First-principles data

Crystal; Symmetry; Functional; Remark; Formation energy [eV per atom]
Cu3S; Cmcm; DFT-HSE06; doubtful: it relaxed to a cell whose proportions differ from the given one's by over 8%; 0.0